Within HISS, NiAl4(110) [I4/mmm] (d_slab = 7.8 Å) is found to have a calculated band-gap energy of 0.00 eV.
Within r2SCAN+SOC, In3AlP4 [R-3m] is found to have a mean density of states in a window of roughly ±0.4 eV centred on EF of 0.410 states/eV per atom.